DFT results

Compound  Symmetry  System  Theory  Remark  Result
Ca5SeS4  C2/m, No. 12  vacant Se site, at the allowed chemical potentials that minimize its formation energy  r²SCAN with HSE06 band edges  further charges may be stable  formation energy with Fermi level at valence band top (charge +2) -3.81 eV; formation energy with Fermi level at valence band top (charge +1) -2.23 eV; formation energy with Fermi level at valence band top (charge 0) 0.44 eV
distrontium rhodate  I4/mmm, No. 139  (103)-oriented surface, top layer half a plane of O, then Sr  r²SCAN  -  work function 5.19 eV
alpha-quartz SiO2  P3221  F on O's site next to F on O's site  HSE  -  net spin moment (charge +2) 0 μB; net spin moment (charge 0) 0 μB; net spin moment (charge -2) 0 μB
intermetallic La2NiAgZn  P21/m, No. 11  (001)-oriented surface, top layer LaAg, then Zn  r²SCAN  -  tensile surface stress averaged over directions 0.5 N/m